DFT results

| Crystal | Symmetry | System | measured | Functional | Remark | Result |
|---|---|---|---|---|---|---|
| methylated amorphous SiO₂ as a model for SiOCH, with 2.8 Si–CH₃ nm⁻² and 1.4 OH nm⁻² | - | reaction GeH4 → GeH3* + H* (with the H going to the surface's O, opening one of the surface's Si-O bonds), 10 Pa gas pressure, 1.45 nm² cell | - | transition-state theory on HSE06-D3(BJ)//r2SCAN+rVV10 | r2SCAN+rVV10 missed its lab check on sticking probabilities; a lower path may exist; one patch of a glass that a learned potential made; the slab may have a lower form; with estimated vibrations | log10[k(250 °C)/s⁻¹] for the adsorbed precursor state reacting -15.7 |
| bare TiN(100) slab | - | reaction SiMe3(NEt2) → SiMe3* + NEt2* (SiMe3(NEt2) = (diethylamino)trimethylsilane), 10 Pa gas pressure, 1.16 nm² cell | - | transition-state theory on optB88-vdW//r2SCAN+rVV10 | r2SCAN+rVV10 missed its lab check on sticking probabilities; the product can fall back, so it assumes a further step that takes 1 s; with estimated vibrations | common logarithm of the net per-site reaction rate in s⁻¹ at 150 °C, competition from other reactions ignored -11.7; common logarithm of the net per-site reaction rate in s⁻¹ at 250 °C, competition from other reactions ignored -12.2; common logarithm of the net per-site reaction rate in s⁻¹ at 350 °C, competition from other reactions ignored -12.6; common logarithm of the net per-site reaction rate in s⁻¹ at 450 °C, competition from other reactions ignored -12.8 |
| CuBe₂ | Fd3̄m, cubic | - | a = 5.95 Å (Cu2Mg type (C15)) | PBEsol | - | lattice parameter along the a axis 5.9393 Å |
| adsorbed TiCl₄ on a fluorinated α-Al₂O₃ (0001) surface carrying 15.3 bridging F atoms per nm² | - | adsorbed as the whole molecule, 0.73 per square nanometre | - | RPA@PBEsol//r2SCAN+rVV10 | not checked against measurements | E_slab+ads − E_slab − E_ads,free -0.24 eV |
| Si(OH)F₂-H + CH3CO3H reaction (Si–H oxidation, aqueous) | - | alternative path (not the lowest found) via multi-step oxidation, 3 extra explicit waters, 1 M etchant | - | LC-ωPBE-D3(BJ)/SMD//B3LYP-D4 | this method missed its lab check | Gibbs free energy barrier at 25 °C (largest rise from the reactants or any preceding minimum) 102.4 kJ/mol |
| wz-CoO(0001) with 5.7 bridging OH nm⁻², as a model of the native oxide on cobalt | - | tetrakis(dimethylamido)hafnium adsorbed on a full inhibitor layer of aniline (bound by aniline + OH* → C6H6N* + H2O; 3.6 per nm²), less one molecule per cell,, 10 Pa gas pressure, 1.40 nm² cell | - | transition-state theory on rev-vdW-DF2//r2SCAN+rVV10 | not checked against measurements; this method nearly closes the oxide's gap; with estimated vibrations | common logarithm of the fraction of sites occupied by the intact molecule at equilibrium at 250 °C, disregarding reactions -7.6 |
| bare Ru(0001) slab | - | tetrakis(dimethylamido)hafnium adsorbed on a full inhibitor layer of ethanethiol (bound by EtSH → C2H5S* + ½ H2; 6.3 per nm²), less one molecule per cell,, 1.57 nm² of surface per supercell | - | transition-state theory on r2SCAN+rVV10 | not checked against measurements; with estimated vibrations | 150 °C rate constant for desorption as the intact molecule, as log10(k/s⁻¹) 12.6 |
| single Ag atom on Se-deficient freestanding monolayer 1H-WSe₂, two neighbouring Se atoms removed from the top surface | - | at the site where it settles coming from above | - | r2SCAN+rVV10 | - | Bader effective charge of Ag, positive for electron loss 0.03 e; atomic moment of silver by Hirshfeld analysis 0.08 μB; N↑ − N↓ 1 μB; d_min(Ag–W) 2.76 Å |
| incoming H atom adsorbed on Mo(110) with 7.1 F per nm² already on the surface | - | slab area 1.12 × 10⁻¹⁴ cm² per cell | - | rev-vdW-DF2 | this method missed its lab check on clean surfaces | formation energy referenced to gas-phase H₂ -0.45 eV; shift in adsorption energy vs. the clean surface (positive if weaker) 0.26 eV |
| Si–H bond cleavage in Si(OH)₂F-H by HF in aqueous solution | - | 3 added explicit waters, c(etchant) = 1 mol/L, along the associative path | - | ωB97M-V/C-PCM//B3LYP-D4 | this method missed its lab check | Gibbs free energy barrier at 25 °C (largest rise from the reactants or any preceding minimum) 75.7 kJ/mol; log10 of the reaction rate per bond in 1/s from the Eyring equation at 25 °C with 1 M etchant -0.5 |
| the gas-phase dissociative ionization e⁻ + NCO → CN + O⁺ + 2 e⁻ | - | parent molecule: the neutral radical of the isocyanato ligand | - | B2GP-PLYP-D3(BJ)//ωB97X-D3(BJ) | not checked against measurements | thermochemical threshold at 0 K 19.55 eV |
| HBr on the γ-TiAl(110) surface terminated by Al | - | - | - | r2SCAN+rVV10//rev-vdW-DF2 | the same calculation in rev-vdW-DF2 missed its lab check; the slab's lower magnetic state isn't used | chemisorption or physisorption energy (negative if bound) -0.28 eV |